DFT results

Formula	Symmetry	System	Method	Remark	Surface formation energy [J/m^2]
Rb3RhH6 (110) surface	Fm-3m	film 12.2 angstroms in thickness	HSE06	-	0.33
HgP2 (100) surface	Pna21	film 19.6 angstroms in thickness	PBEsol	-	0.40
TiRh8 (110) surface	I4/mmm	film 17.1 angstroms in thickness	PET-OMAD-S (machine-learned potential)	-	2.34
Cs2Ga3 (101) surface	I4/mmm	film 17.3 angstroms in thickness	BLYP	doubtful: it includes the strain energy of another functional's geometry	-0.06